Computed values

LaZnHfAs3 (P21/m), +2.4% strain applied along the [001] axis / PET-MAD-S 1.6 (machine-learned potential) / total energy per atom referenced to zero strain 2.306 meV per atom / σ (uniaxial, tension positive) 1.403 GPa
Pt2NiAgCo8 (P2/m), -1% strain applied along the [010] axis / EAM (force field) / total energy per atom referenced to zero strain 0.259 meV per atom / σ (uniaxial, tension positive) -0.650 GPa
CuGePSe (R3m), +0.75% biaxial strain in the (10-10) plane / SevenNet-l3i5 (machine-learned potential) / total energy per atom referenced to zero strain 0.700 meV per atom / average in-plane normal stress (+ tensile, − compressive) 0.711 GPa
In3Al2As2Sb3 (Cm), +1% biaxial strain in the (001) plane / DFT (r2SCAN) / total energy per atom referenced to zero strain 1.708 meV per atom / average in-plane normal stress (+ tensile, − compressive) 0.911 GPa
RuIn3 (P42/mnm), +0.5% strain applied along the [100] axis / DFT-PBEsol / total energy per atom referenced to zero strain 0.204 meV per atom / σ (uniaxial, tension positive) 0.613 GPa
Ba2ZnS3 (Pnma), +1.6% biaxial strain in the (001) plane, other dimensions held / PET-OMat-S+D3(BJ) (machine-learned potential) / total energy per atom referenced to zero strain 4.288 meV per atom / average in-plane normal stress (+ tensile, − compressive) 1.560 GPa
C (R-3m), -0.5% strain applied along the [0001] axis / vdW-DF3-opt1 / total energy per atom referenced to zero strain 0.109 meV per atom / σ (uniaxial, tension positive) -0.205 GPa
Ti7Ni6 (R-3m), (0001) in-plane biaxial strain of +0.75% / MEAM (force field) / total energy per atom referenced to zero strain 1.440 meV per atom / average in-plane normal stress (+ tensile, − compressive) 2.212 GPa
CdHg3STe3 (Amm2), +2% biaxial strain in the (001) plane / DFT-PBEsol / total energy per atom referenced to zero strain 2.731 meV per atom / average in-plane normal stress (+ tensile, − compressive) 0.691 GPa
Cu2ZnSnS4 (I-4), -1.2% strain applied along the [110] axis / DFT (r2SCAN) / total energy per atom referenced to zero strain 0.869 meV per atom / σ (uniaxial, tension positive) -1.074 GPa
stannite-type Cu2CdGeTe4, +2% strain applied along the [001] axis / PET-OMat-S (machine-learned potential) / total energy per atom referenced to zero strain 1.164 meV per atom / σ (uniaxial, tension positive) 0.634 GPa
Pb3O4 (P42/mbc), -2% biaxial strain in the (100) plane / DFT (r2SCAN) / total energy per atom referenced to zero strain 2.675 meV per atom / average in-plane normal stress (+ tensile, − compressive) -1.062 GPa
Sc2O3 (Pbca), (100) in-plane biaxial strain of +3.6% / DFT-PBEsol (remark: doubtful: two programs disagree under PBEsol) / total energy per atom referenced to zero strain 25.84 meV per atom
AgGaS2 (R-3m), shear strain of +1.5% between the [11-20] and [1-100] directions / DFT (r2SCAN) / total energy per atom referenced to zero strain 0.494 meV per atom / shear stress τ 0.517 GPa
SrAgAl3Ga3 (P4mm), (100) in-plane biaxial strain of -1% / DFT-PBEsol / total energy per atom referenced to zero strain 1.469 meV per atom / average in-plane normal stress (+ tensile, − compressive) -1.280 GPa
Ni3Sn (P63/mmc), -2% strain applied along the [0001] axis / DFT (r2SCAN) / total energy per atom referenced to zero strain 4.274 meV per atom / σ (uniaxial, tension positive) -5.364 GPa
KBa2O6I (R-3), +0.8% strain applied along the [11-20] axis / SevenNet-l3i5 (machine-learned potential) (remark: doubtful: the cells may differ in a second way, such as a distortion that only some of them made, so their differences needn't come from the stated change) / total energy per atom referenced to zero strain -0.430 meV per atom / σ (uniaxial, tension positive) 0.248 GPa
Ag7Ga2 (P-3m1), +2% strain applied along the [0001] axis / DFT-PBEsol (remark: doubtful) / total energy per atom referenced to zero strain 1.924 meV per atom
TaNb4Ru5 (P2/m), +0.8% strain applied along the [001] axis / DFT-PBEsol (remark: doubtful) / total energy per atom referenced to zero strain 0.625 meV per atom
PbSnSeTe (Pmm2), (001) in-plane biaxial strain of +1.2% / DFT-PBEsol / total energy per atom referenced to zero strain 2.290 meV per atom / average in-plane normal stress (+ tensile, − compressive) 1.034 GPa
IrB (Cmcm), +1.5% biaxial strain in the (010) plane / MACE-MPA-0 (machine-learned potential) / total energy per atom referenced to zero strain 6.807 meV per atom / average in-plane normal stress (+ tensile, − compressive) 6.491 GPa
TaTi3C2Ge2 (Pmm2), -1.6% uniaxial strain along [001] / DFT-PBEsol / total energy per atom referenced to zero strain 2.833 meV per atom / σ (uniaxial, tension positive) -3.890 GPa
MgHfN2 (P3m1), -1.5% biaxial strain parallel to (11-20), zero out-of-plane strain / DFT-PBEsol / total energy per atom referenced to zero strain 7.798 meV per atom / average in-plane normal stress (+ tensile, − compressive) -7.006 GPa
Zn3Sb2 (C2/m), (010) in-plane biaxial strain of -2.4% / PET-MAD-S 1.6 (machine-learned potential) / total energy per atom referenced to zero strain 8.144 meV per atom / average in-plane normal stress (+ tensile, − compressive) -2.203 GPa